Calculated properties

C1 Mo1 N1 Zr1 in R3m, no. 160
functional: MACE-MPA-0 (machine-learned potential)
B_0: 227 GPa

wurtzite boron phosphide in P63mc, no. 186
functional: vdW-DF-C09
B_0: 165 GPa
expt.: BP (F-43m): bulk modulus 172 GPa

galena (lead sulfide) in Fm-3m, no. 225, initial space group Pmmn
functional: r2SCAN+rVV10
B_0: 61 GPa
expt.: bulk modulus 52.88 GPa (galena, 298 K)

silver aluminum telluride in P-3m1, no. 164
functional: PET-OMat-S (machine-learned potential)
B_0: 54 GPa

ordered Pb2AlTa0.5Nb0.5O6 in I4/mmm, no. 139, lattice fixed to that of Ba4Al2TaNbO12
functional: r2SCAN+rVV10
B_0: 156 GPa

Al1 Ba1 Sn1 in P-6m2, no. 187
functional: DFT-r2SCAN
B_0: 41 GPa

Au2 Cd1 Li1 Pt4 in Pmmm, no. 47
functional: PET-MAD-S 1.6 (machine-learned potential)
B_0: 150 GPa

Co2 O8 Te1 W1 in P2, no. 3
functional: SevenNet-l3i5 (machine-learned potential)
B_0: 132 GPa

sinoite (disilicon dinitride oxide)
functional: DFT-PBEsol
B_0: 126 GPa

MgAl2S2Se2 in R-3m
functional: MACE-MPA-0+D3(BJ) (machine-learned potential)
B_0: 52 GPa

WVO4 in Cmmm
functional: MACE-MPA-0 (machine-learned potential)
remark: doubtful: it relaxed to a cell whose proportions differ from the given one's by over 8%
B_0: 186 GPa

Cd2 Mo1 O7 Si1 in Cm, no. 8
functional: DFT-PBEsol
B_0: 97 GPa